DFT results

CoFe [Pm-3m] was studied in BLYP, where its total magnetic moment per atom equals 2.21 μB/atom. In experiments on it, the saturation moment per atom is 2.4 μB (nearly complete atomic order).
Within PBE, VTiNbO6 [Cm] (-3% (001) biaxial strain) is found to have a total magnetic moment per atom of 0.22 μB/atom.